Computed values

1. Cs2RbFeF6 (1 1 0) (space group No. 225), 13.0 Å thick: HISS electron affinity χ 2.02 eV
2. stannite-type Cu2CoGeS4, substitutional silver impurity at the copper site (Ag_Cu), substitution level 1/8: DFT-PBEsol (remark: not the ground state; doubtful: the moment doesn't fit the electron count, so bands are partly filled on this k-mesh) average DOS within approximately ±0.4 eV of the Fermi level 0.485 states/eV per atom, spin polarisation in the vicinity of the Fermi level -42.08 %, total spin magnetic moment of the cell 10.7 μB, maximum atom-resolved spin moment 1.833 μB
3. Tl2HfSe3 (0 1 0) (space group No. 11), 5.9 Å thick: HISS calculated band-gap energy 2.49 eV
4. HfGeO4 (space group I41/a): r²SCAN+rVV10 calculated minimum direct band gap 5.155 eV
5. Ga7PAs6 (space group No. 8), neutral arsenic-site vacancy (V_As) (site 2 of 6), calculated in a cell of 28 atoms: DFT-HSE06 calculated width of the largest electronic gap close to E_F 0.252 eV, calculated gap between the highest occupied and lowest unoccupied levels 0.000 eV
6. GaAl2B2As5 (space group No. 160), substitutional lead impurity at the gallium site (Pb_Ga), substitution level 1/4: DD-PBE0 (remark: doubtful) total spin magnetic moment of the cell 0.000 μB, maximum atom-resolved spin moment 0.000 μB
7. Ta3TiVC5 (space group No. 160): PBEsol+DMFT largest paramagnetic-state d-shell local moment at long times 0.195 μB, largest instantaneous d-shell moment m_inst 1.776 μB
8. Nb2B3 (0 0 1) (space group No. 63), 6.2 Å thick: r²SCAN+SOC (remark: doubtful: it includes the strain energy of another functional's geometry) specific surface energy 3.18 J/m^2
9. Sr2ZrAlO6 (space group No. 225), neutral zirconium-site vacancy (V_Zr), calculated in a cell of 40 atoms: DFT-r2SCAN mean radial displacement of the defect's first coordination shell (positive outward) 0.066 Å, largest atomic shift in the host crystal 0.251 Å
10. La3P2S (space group No. 164), neutral lanthanum-site vacancy (V_La) (next to 3 P and 3 S), 54-atom supercell, elemental reference states: PET-OMAD-S (machine-learned potential) energy of formation 3.20 eV
11. Cd5ZnS6 (space group R3), neutral Cd vacancy (site 3 of 3), 24-atom cell: GAM (remark: doubtful: the moment doesn't fit the electron count, so bands are partly filled on this k-mesh) total spin magnetic moment of the cell 1.848 μB, maximum atom-resolved spin moment 0.293 μB
12. Ba3Cu2Si4 (space group C2/m), neutral Si-on-Cu antisite, 27-atom cell, from the pure elements: SevenNet-0 (machine-learned potential) energy of formation -0.26 eV